Calculated properties

- monoclinic VSbO4 in C2/c, gap: G0W0: the Bethe-Salpeter equation (on r2SCAN's bands) Bethe-Salpeter binding energy E_b of the first singlet exciton 0.526 eV, energy difference ΔE between the lowest bright exciton and the lowest singlet state 0.000 meV, energy of the first non-dark singlet exciton relative to the lowest singlet 0.000 meV, total oscillator strength per unit volume of the lowest-energy bright exciton 1.91 per nm³, oscillator strength of the first bright exciton along its strongest polarization direction 5.7 per nm³, ΔE_ST 239.7 meV
- orthorhombic CrO3 in Ama2: the Bethe-Salpeter equation (on r2SCAN's bands) Bethe-Salpeter binding energy E_b of the first singlet exciton 1.666 eV, energy separation from S_1 to the first bright excitonic state 0.000 meV, energy of the first non-dark singlet exciton relative to the lowest singlet 0.000 meV, total oscillator strength per unit volume of the lowest-energy bright exciton 0.18 per nm³, oscillator strength of the first bright exciton along its strongest polarization direction 0.5 per nm³, ΔE_ST 529.0 meV
- hexagonal K2O in P-62m: the Bethe-Salpeter equation (on r2SCAN's bands) Bethe-Salpeter binding energy E_b of the first singlet exciton 0.569 eV, energy separation from S_1 to the first bright excitonic state 0.000 meV, total oscillator strength per unit volume of the lowest-energy bright exciton 0.42 per nm³, oscillator strength of the first bright exciton along its strongest polarization direction 1.3 per nm³
- monoclinic MgWO4 in C2/m, gap: G0W0: the Bethe-Salpeter equation (on r2SCAN's bands) Bethe-Salpeter binding energy E_b of the first singlet exciton 2.240 eV, energy separation from S_1 to the first bright excitonic state 555 meV, energy of the first non-dark singlet exciton relative to the lowest singlet 184 meV, total oscillator strength per unit volume of the lowest-energy bright exciton 0.19 per nm³, oscillator strength of the first bright exciton along its strongest polarization direction 0.6 per nm³, ΔE_ST 572.2 meV
- monoclinic SnP2S7 in C2: the Bethe-Salpeter equation (on r2SCAN's bands) Bethe-Salpeter binding energy E_b of the first singlet exciton 0.578 eV, ΔE_ST 127.5 meV
- tetragonal RbTl2TaSe4 in I-42m: the Bethe-Salpeter equation (on r2SCAN's bands) Bethe-Salpeter binding energy E_b of the first singlet exciton 0.314 eV, ΔE_ST 225.7 meV
- rhombohedral SrCS3 in R3c: the Bethe-Salpeter equation (on r2SCAN's bands) Bethe-Salpeter binding energy E_b of the first singlet exciton 0.588 eV, energy of the first non-dark singlet exciton relative to the lowest singlet 433 meV, ΔE_ST 143.3 meV
- BaCaH4 in Pmc21: the Bethe-Salpeter equation (on r2SCAN's bands) Bethe-Salpeter binding energy E_b of the first singlet exciton 0.598 eV, ΔE_ST 234.5 meV
- K2H(NH2) in Cm: the Bethe-Salpeter equation (on r2SCAN's bands) Bethe-Salpeter binding energy E_b of the first singlet exciton 1.066 eV, energy separation from S_1 to the first bright excitonic state 0.000 meV, total oscillator strength per unit volume of the lowest-energy bright exciton 1.59 per nm³, oscillator strength of the first bright exciton along its strongest polarization direction 4.8 per nm³, ΔE_ST 393.8 meV
- hexagonal KNaReH9 in P-62m: the Bethe-Salpeter equation (on r2SCAN's bands) Bethe-Salpeter binding energy E_b of the first singlet exciton 1.398 eV, energy separation from S_1 to the first bright excitonic state 118 meV, energy of the first non-dark singlet exciton relative to the lowest singlet 118 meV, total oscillator strength per unit volume of the lowest-energy bright exciton 0.96 per nm³, oscillator strength of the first bright exciton along its strongest polarization direction 1.4 per nm³, ΔE_ST 587.8 meV
- rhombohedral Li2BrCl in R-3m: the Bethe-Salpeter equation (on r2SCAN's bands) Bethe-Salpeter binding energy E_b of the first singlet exciton 0.547 eV, energy separation from S_1 to the first bright excitonic state 0.000 meV, total oscillator strength per unit volume of the lowest-energy bright exciton 3.91 per nm³
- orthorhombic RbGaCl4 in Pnma, gap: G0W0: the Bethe-Salpeter equation (on r2SCAN's bands) Bethe-Salpeter binding energy E_b of the first singlet exciton 1.622 eV, energy separation from S_1 to the first bright excitonic state 294 meV, energy of the first non-dark singlet exciton relative to the lowest singlet 0.000 meV, total oscillator strength per unit volume of the lowest-energy bright exciton 0.93 per nm³, oscillator strength of the first bright exciton along its strongest polarization direction 2.8 per nm³, ΔE_ST 347.6 meV
- rhombohedral YSbBr3Cl3 in R3: the Bethe-Salpeter equation (on r2SCAN's bands) Bethe-Salpeter binding energy E_b of the first singlet exciton 0.944 eV, energy separation from S_1 to the first bright excitonic state 0.000 meV, total oscillator strength per unit volume of the lowest-energy bright exciton 0.44 per nm³, oscillator strength of the first bright exciton along its strongest polarization direction 1.3 per nm³, ΔE_ST 969.0 meV
- orthorhombic CsCuO in Cmcm: the Bethe-Salpeter equation (on r2SCAN's bands) Bethe-Salpeter binding energy E_b of the first singlet exciton 0.608 eV, energy separation from S_1 to the first bright excitonic state 17 meV, total oscillator strength per unit volume of the lowest-energy bright exciton 1.46 per nm³, oscillator strength of the first bright exciton along its strongest polarization direction 4.4 per nm³, ΔE_ST 98.8 meV
- NASICON-type AgTi2(PO4)3, gap: G0W0: the Bethe-Salpeter equation (on r2SCAN's bands) Bethe-Salpeter binding energy E_b of the first singlet exciton 1.025 eV, energy separation from S_1 to the first bright excitonic state 261 meV, energy of the first non-dark singlet exciton relative to the lowest singlet 50 meV, total oscillator strength per unit volume of the lowest-energy bright exciton 0.29 per nm³, oscillator strength of the first bright exciton along its strongest polarization direction 0.9 per nm³, ΔE_ST 56.5 meV
- vacancy-ordered double perovskite Cs2TeBr6 in Fm-3m: the Bethe-Salpeter equation (on r2SCAN's bands) Bethe-Salpeter binding energy E_b of the first singlet exciton 0.457 eV, energy separation from S_1 to the first bright excitonic state 0.000 meV, total oscillator strength per unit volume of the lowest-energy bright exciton 1.06 per nm³, ΔE_ST 820.0 meV